{"formula": "cassiterite (SnO₂)", "case": "Sb_Sn–N_O complex, charge 0, Cs symmetry, local vibrational mode: the only one", "xc": "PBEsol at r²SCAN's lattice", "remark": "its lab check passed, but had no case like this", "harmonic vibrational wavenumber [cm-1]": 848}
{"formula": "amorphous InGaZnO₄ with 6.9 OH/nm²", "case": "band of the bend of OH bonded to Ga (the lower in wavenumber of 2 such; one mode per cell) at the reacting site after the step O-ZrCl3* + H2O → O-ZrCl2(OH)* + HCl (earlier: ZrCl4 binds at O-H and loses Cl as HCl), 1.2 nm² supercell", "xc": "r²SCAN+rVV10", "remark": "such values missed their lab check in r2SCAN+rVV10; one small patch, and a learned potential made the glass; other bonds also changed, which the equation doesn't show; the product may have lower forms", "ω_harm [cm-1]": 819, "harmonic frequency with H replaced by D [cm-1]": 591}
{"formula": "HfO₂", "sg": "Pca2₁, no. 29", "case": "Oᵢ–Ti_Hf complex, charge +2, at a 3-fold site of O, C1 symmetry, local vibrational mode: the highest of 2, mainly a stretch of O-O", "xc": "RPBE at r²SCAN's lattice", "remark": "its lab check passed, but had no case like this", "harmonic vibrational wavenumber [cm-1]": 890}
{"formula": "2H-MoS₂", "case": "P_S–O_S complex, 2H polytype, at the measured lattice, charge -1, C3v symmetry, local vibrational mode: the 2nd highest of 3, 2-fold degenerate", "xc": "r2SCAN meta-GGA", "remark": "may lie within the host's longitudinal optical band", "harmonic vibrational wavenumber [cm-1]": 486}
{"formula": "amorphous SiO2 with 4.1 OH per nm²", "case": "band of the Si-O stretch of OH bonded to Si (mixed with the motion of the slab's own bonds; Si-O stretch of O bonded to Mo and Si; the higher in wavenumber of 2 such; 4 modes per cell) at the reacting site after the step O-H* + O-MoOCl3* → (O)2MoOCl2* + HCl (earlier: MoOCl4 binds at O-H and loses Cl as HCl), 1.5 nm² cell", "xc": "GGA-PBEsol", "remark": "such values missed their lab check in r2SCAN+rVV10; one small patch, and a learned potential made the glass; another conformer than in r2SCAN+rVV10; the product may have lower forms", "harmonic band position averaged over modes with intensities as weights [cm-1]": 992}
{"formula": "uncovered (0001) face of ruthenium", "case": "band of the C-O stretch of O bonded to C and Ru (one mode per cell) at the reacting site after the step CoCp(CO)2 → Co(C5H5)(CO)* + CO*, 1.0 nm² supercell", "xc": "r²SCAN+rVV10", "remark": "such values missed their lab check in r2SCAN+rVV10; the product may have lower forms", "ω_harm [cm-1]": 1483, "harmonic frequency with H replaced by D [cm-1]": 1483}
{"formula": "NH₂/H-terminated AlN(10-10) (one NH₂ on each surface Al, one H on each surface N)", "case": "band of the symmetric N-H stretch of NH2 bonded to Al and Hf (one mode per cell) at the reacting site before the step N-H* + N-Hf(NH2)3* → (N)2Hf(NH2)2* + NH3 (earlier: HfCl4 binds at N-H and loses Cl as HCl, then NH3 replaces the grafted group's Cl with NH2, releasing HCl (three times)), 0.9 nm² supercell", "xc": "GGA-PBEsol", "remark": "another conformer than in r2SCAN+rVV10", "ω_harm [cm-1]": 3337}
{"formula": "Ge(100)-(2×1), with one H on each dimer atom", "case": "band of the Ge-N stretch of N bonded to two C and Ge (mixed with the symmetric N-C stretch of CH3 bonded to N; one mode per cell) at the reacting site after the step Ge-H* + SiMe3(NMe2) → Ge-NMe2* + SiHMe3, 1.3 nm² cell", "xc": "GGA-PBEsol", "remark": "the product may have lower forms", "ω_harm [cm-1]": 545}
{"formula": "Si(100)-(2×1), with one H on each dimer atom", "case": "band of the antisymmetric N-C stretch of CH2 bonded to C and N (mixed with the rock of CH3 bonded to C; rock of CH2 bonded to C and N; 6 modes per cell) at the reacting site after the step Si-H* + Hf(NEt2)4 → Si-Hf(NEt2)3* + HNEt2, 1.2 nm² cell", "xc": "rev-vdW-DF2", "remark": "the product may have lower forms", "harmonic band position averaged over modes with intensities as weights [cm-1]": 1152}
{"formula": "uncovered (111) face of rhodium", "case": "band of the symmetric Rh-Ti stretch of Ti bonded to two Cl and four Rh (mixed with the symmetric Ti-Cl stretch of Cl bonded to Rh and Ti; one mode per cell) at the reacting site after the step TiCl3* → TiCl2* + Cl* (earlier: TiCl4 dissociates at its bond to Cl), 1.0 nm² supercell", "xc": "r²SCAN+rVV10", "remark": "such values missed their lab check in r2SCAN+rVV10; the product may have lower forms", "ω_harm [cm-1]": 338}
{"formula": "uncovered (111) face of iridium", "case": "gain peak (mostly the rock of CH3 bonded to C) in the infrared difference spectrum (after less before, reacting groups only, field normal to the surface, 20 cm-1 line width) of the step ZnEt2 → ZnEt* + Et*, 1.0 nm² supercell", "xc": "r²SCAN+rVV10", "remark": "such values missed their lab check in r2SCAN+rVV10; noisy force constants; the product may have lower forms", "ω_harm [cm-1]": 1135}
{"formula": "cubic Sc2O3", "sg": "Ia-3", "case": "N on O's site next to a vacancy of O, charge -1, C1 symmetry, local vibrational mode: the only one", "xc": "RPBE at r²SCAN's lattice", "remark": "its lab check passed, but had no case like this; may lie within the host's longitudinal optical band", "harmonic vibrational wavenumber [cm-1]": 712}
{"formula": "hydroxylated bixbyite In2O3(111), with 3.4 bridging OH per nm²", "case": "band of the In-O stretch of O bonded to In and Mo (mixed with the Mo-Cl stretch of Cl bonded to Mo; one mode per cell) at the reacting site after the step O-H* + MoO2Cl2 → O-MoO2Cl* + HCl, 1.8 nm² cell", "xc": "r²SCAN+rVV10", "remark": "such values missed their lab check in r2SCAN+rVV10; the product may have lower forms", "ω_harm [cm-1]": 343, "harmonic frequency with H replaced by D [cm-1]": 343}
{"formula": "clean GaN(10-10)", "case": "band of the torsion of CH3 bonded to Si (one mode per cell) at the reacting site after the step SiMe3(NMe2) → SiMe3* + NMe2*, 1.0 nm² supercell", "xc": "r²SCAN+rVV10", "remark": "the product may have lower forms", "ω_harm [cm-1]": 329, "harmonic frequency with H replaced by D [cm-1]": 238}
{"formula": "2H-WSe₂", "case": "Hᵢ–Ta_W complex, 2H polytype, at the measured lattice, charge 0, C2v symmetry, local vibrational mode: the 3rd highest of 3", "xc": "HSE06 hybrid DFT", "harmonic vibrational wavenumber [cm-1]": 804}
{"formula": "β-Si₃N₄(0001) with NH₂ and NH coverages of 6.0 and 6.0 nm⁻²", "case": "band of the bend of CH bonded to two C and Ru (mixed with the wag of CH2 bonded to two C; the 3rd highest in wavenumber of 7 such; 2 modes per cell) at the reacting site after the step Ru(chd)(CO)3 → Ru(chd)(CO)2* + CO (chd = 1,3-cyclohexadiene), 1.5 nm² supercell", "xc": "GGA-PBEsol", "remark": "such values missed their lab check in r2SCAN+rVV10; the product may have lower forms", "harmonic band position averaged over modes with intensities as weights [cm-1]": 1106}